ZnIrNb (P-6m2); PET-MAD-S 1.6 (machine-learned potential); B0: 197 GPa
CsCl-type YMg; PET-OMAD-S (machine-learned potential); B0: 41 GPa; vs measured: bulk modulus = 42 GPa (Voigt average from measured stiffnesses)
VNbZrN3 (P-3m1); PBEsol; B0: 306 GPa
ZnAlV6 (Amm2); PET-OMat-S (machine-learned potential); B0: 154 GPa
Al2Na6As3P (Cm); PBEsol; B0: 24 GPa
PdRbCsCl4 (Pmmm); SevenNet-l3i5 (machine-learned potential); B0: 10 GPa
BeCs4As2 (R-3m); PBEsol; B0: 14 GPa
IrLaGeN (P4/nmm); HSE06; B0: 162 GPa
CaLu2O4 (Cmcm); PBEsol; B0: 139 GPa
AgRuMo (I4mm); HSE06; B0: 165 GPa
Ru3Nb2Ti (P4/mmm); PBEsol; B0: 249 GPa
AlPd2Sr (Pmmn); PBEsol; B0: 60 GPa
Cu2Ba (Fd-3m); PET-OMAD-S (machine-learned potential); B0: 46 GPa
PbSnSe4O12 (P-1); MACE-MPA-0 (machine-learned potential); B0: 24 GPa
RbAgGaF6 (C2); PET-MAD-S 1.6 (machine-learned potential); B0: 31 GPa
RaBaSe2 (P4/mmm), superlattice, 1/1 stacking; PBEsol+SOC; B0: 39 GPa
VZr2Ta2N5 (P-6m2); PBEsol; B0: 298 GPa
Sn4Co2Pd (R-3m); PBEsol; B0: 121 GPa
Al2ZnNiSr (I4mm); PBEsol; B0: 70 GPa
Ra3CaO4 (Cmmm); PET-MAD-S 1.6+D3(BJ) (machine-learned potential); B0: 73 GPa
chalcopyrite CuGaS2 (I-42d); PET-OMAD-S (machine-learned potential); B0: 83 GPa; vs measured: bulk modulus = 97 GPa (chalcopyrite)
Ag2PbSiSTe3 (Cm); MACE-MPA-0 (machine-learned potential); B0: 26 GPa
CuIr2Nb (I4/mmm); PET-OMat-S (machine-learned potential); B0: 246 GPa
HfSnK2Se4 (P2/m); SOGGA; B0: 39 GPa